According to r2SCAN+rVV10, RbInSnCl6 (P312) has a cell volume per atom of 32 Å³ per atom. At the DFT (r2SCAN) level, Ga₃Nd₅ (I4/mcm) shows a cell volume per atom of 28 Å³ per atom. According to DFT (r2SCAN), AgScSb₂ (P4/nmm) has a cell volume per atom of 23 Å³ per atom. According to DFT (r2SCAN), BaNbO2N (P4/mmm) has a cell volume per atom of 14 Å³ per atom. According to r2SCAN+U, Ti₄Fe₆O₁₅ (P1̄) has a cell volume per atom of 11 Å³ per atom. According to r2SCAN+rVV10, Fr₆Po₂O (P3̄m1) has a cell volume per atom of 46 Å³ per atom. According to DFT (r2SCAN), Ta8Cr (I4/mmm) has a cell volume per atom of 17 Å³ per atom. At the r2SCAN+rVV10 level, NaRb₂OBr (P4/mmm) shows a cell volume per atom of 28 Å³ per atom.